Simulation summary

Calculations on Ag₄Co (Ibam, No. 72) with r2SCAN-L (remark: doubtful: it includes the strain energy of another functional's geometry) yield a formation energy of 0.3 eV per atom. Calculations on Ga₂S₂Te (I4₁md, No. 109) (+1% uniaxial strain parallel to [100]) with WC yield a computed band gap of 2.0 eV. With HSE06, we obtain for ordered FeCoPd₂As₁.₅P₀.₅ (Fmm2, No. 42) (+2.4% shear deformation between [010] and [001]) a density of states within about 0.4 eV of the Fermi level of 0.396 states/eV per atom, an energy relative to the unstrained cell of 0.952 meV/atom and a shear stress of 0.937 GPa. Calculations on SbGa3N2As2 (Cm) (at 3 GPa) with rSCAN yield a density of states within about 0.2 eV of the Fermi level of 0.194 states/eV per atom.